| Compound | Symmetry | System | Theory | Remark | Result |
|---|---|---|---|---|---|
| wurtzite AlN | P63mc | Ca on Al's site next to a vacancy of N, charge -2, atom: Ca with 4 N at 2.22 to 2.96 Å and 1 Al at 2.82 Å, part of the defect | r2SCAN meta-GGA | the vacancy's electrons may be shared out unevenly | ground-state q_Bader(Ca) 1.27 e |
| Ni2Al3 | P-3m1 | nickel-site calcium (Ca(Ni)) | r2SCAN meta-GGA | - | net Bader charge of calcium 1.09 e; local magnetic moment on Ca 0 Bohr magnetons; defect relaxation volume 22.3 Å³; d_min(Ca-Al) 2.55 angstrom; d_min(Ca-Ni) 2.89 angstrom |
| single interstitial Ca atom in a-LaAlO3 | - | charge +2, mean over cells' lowest sites | r2SCAN meta-GGA | a learned potential made the glass | Ca Bader charge 1.60 e; total spin moment M_tot 0.0 Bohr magnetons |
| sapphire (Al2O3) | - | calcium–fluorine defect pair (Ca(Al)–F(O)), charge -2, atom: Ca with 5 O at 2.11 to 2.42 Å and 1 F at 2.18 Å, part of the defect | r2SCAN meta-GGA | - | ground-state q_Bader(Ca) 1.44 e |
| W2N | I41/amd | tungsten-site calcium (Ca(W)) | r2SCAN meta-GGA | - | net Bader charge of calcium 1.20 e; local magnetic moment on Ca 0 Bohr magnetons; defect relaxation volume 6.9 Å³; d_min(Ca-N) 2.24 angstrom |